Computed values

r²SCAN+rVV10 gives CuZn2InSe4 (I-42m) a ΔE_f of -0.68 eV atom⁻¹.
r2SCAN gives monoclinic LuScSnI₂ (P2/m) a ΔE_f of -1.12 eV atom⁻¹.